When an atomically thin sheet of Bi<sub>2</sub>SSb<sub>2</sub>Te<sub>5</sub> (space group P2/m, monoclinic) (N = 2 layers) is calculated with LDA, the mean electron effective mass is 0.09 electron masses.
When BrF<sub>2</sub>Rb (space group R-3m, rhombohedral) is calculated with N12, the mean electron effective mass is 1.23 electron masses.
When ClF<sub>2</sub>GeK (space group P2<sub>1</sub>/m, monoclinic) is calculated with PBEsol (remark: doubtful), the mean electron effective mass is 2.68 electron masses.
We ran r2SCAN on CuCoS2 (space group P21/m) (remark: doubtful) and found that its mean electron effective mass is 0.49 electron masses.
When Mg2Hg3Te3SSe (space group C2221) is calculated with r2SCAN, the mean electron effective mass is 0.07 electron masses.
When an atomically thin sheet of Bi<sub>4</sub>GeSnTe<sub>8</sub> (space group P2/m, monoclinic) (N = 2 layers) is calculated with r2SCAN, the mean electron effective mass is 0.10 electron masses.
We ran BEEF-vdW on MgCdZn2Te4 (space group R3m) and found that its mean electron effective mass is 0.09 electron masses.
When ZrSe2 (space group R-3m) is calculated with HSE06+D3, the mean electron effective mass is 0.42 electron masses.
When AsS<sub>4</sub>Sc (space group I-4, tetragonal) is calculated with WC, the mean electron effective mass is 0.94 electron masses.
We ran r2SCAN+D3(BJ)+SOC on Al<sub>3</sub>InP<sub>2</sub>Sb<sub>2</sub> (space group P3m1, trigonal) and found that its mean electron effective mass is 0.23 electron masses.
When BeZnS2 (space group Pmn21) is calculated with sX-LDA, the mean electron effective mass is 0.37 electron masses.
When HfIn<sub>2</sub>O<sub>7</sub>Si (space group Cm, monoclinic) is calculated with HISS, the mean electron effective mass is 0.44 electron masses.
When an atomically thin sheet of In<sub>2</sub>Po<sub>5</sub> (space group C2/m, monoclinic) (N = 2 layers) is calculated with r2SCAN+D3(BJ), the mean electron effective mass is 0.20 electron masses.
When BiGe<sub>2</sub>Na<sub>2</sub>SbTe<sub>6</sub> (space group Cm, monoclinic) is calculated with r2SCAN, the mean electron effective mass is 0.20 electron masses.
When HgS<sub>3</sub>Zn<sub>2</sub> (space group P2<sub>1</sub>, monoclinic) is calculated with r2SCAN+D3(BJ), the mean electron effective mass is 0.16 electron masses.
We ran optPBE-vdW on Br<sub>6</sub>Cs<sub>2</sub>KMo (space group Fm-3m, cubic) (remark: doubtful) and found that its mean electron effective mass is 1.92 electron masses.
We ran PBEsol+D3 on NaPRb<sub>2</sub> (space group P6<sub>3</sub>/mmc, hexagonal) (remark: doubtful: the gap is so narrow that the bands may be inverted) and found that its mean electron effective mass is 0.11 electron masses.
When AgAuCdO4 (space group P-1) is calculated with PBEsol (remark: doubtful), the mean electron effective mass is 1.24 electron masses.
When BaLa<sub>4</sub>N<sub>4</sub>Se<sub>4</sub>Sr<sub>3</sub> (space group P1, triclinic) is calculated with r2SCAN, the mean electron effective mass is 0.53 electron masses.
When Rb2MgCl2I2 (space group I4/mmm) is calculated with mBEEF, the mean electron effective mass is 0.47 electron masses.
When Ga<sub>2</sub>Se<sub>4</sub>Te (space group C2/m, monoclinic) is calculated with rVV10, the mean electron effective mass is 0.18 electron masses.
When AlInO<sub>6</sub>Sc<sub>2</sub> (space group Cm, monoclinic) is calculated with PBEsol, the mean electron effective mass is 0.47 electron masses.
We ran BEEF-vdW on an atomically thin sheet of H<sub>2</sub>S<sub>2</sub>Sr (space group P-3m1, trigonal) (N = 2 layers) and found that its mean electron effective mass is 0.50 electron masses.
When Ag<sub>3</sub>O<sub>8</sub>P<sub>2</sub>Sc (space group C2/m, monoclinic) is calculated with PBEsol, the mean electron effective mass is 0.60 electron masses.